First-principles data

Crystal  Space group  Case  Functional  Remark  Surface energy [J/m2]
TlAuBr4  C2/c  (10-3)-oriented surface  r2SCAN+rVV10  -  0.26
Ca4MgCu  F-43m  (111)-oriented surface  r2SCAN meta-GGA  -  0.61
tantalum trisulfide  C2/m  (401)-oriented surface  r2SCAN meta-GGA  perhaps lowered by a distortion  0.12
Y2Hf2N3  C2/m  (20-1)-oriented surface  r2SCAN+rVV10  -  2.14
WMn2B4  Immm  (015) surface  r2SCAN meta-GGA  -  2.13
La2FeO5  P21/c  (10-2)-oriented surface  r2SCAN meta-GGA  -  0.53
La4Zn2O  I4/mmm  (103) surface  r2SCAN+rVV10  -  1.06
AgSbTe  C2/m  (100)-oriented surface  r2SCAN meta-GGA  -  0.13
La3MgN  Pm-3m  (211)-oriented surface  r2SCAN meta-GGA  -  0.89
Cu3Al  P4/nmm  (104)-oriented surface  r2SCAN meta-GGA  -  1.45
Cu4Al4(SO4)7(SeO4)  Cm  (11-1)-oriented surface  r2SCAN meta-GGA  -  0.44
ZrW2  Fd-3m  (210)-oriented surface  r2SCAN meta-GGA  -  3.30
MgWRu2  Fm-3m  (331)-oriented surface  r2SCAN meta-GGA  -  2.83
Mn3Fe  Pmmm  (013)-oriented surface  r2SCAN meta-GGA  -  1.92
olivine-type CaYGaO4  Pnma  (121) surface  r2SCAN meta-GGA  -  1.16
Ti3Pd7  C2/m  (401)-oriented surface  r2SCAN meta-GGA  -  1.97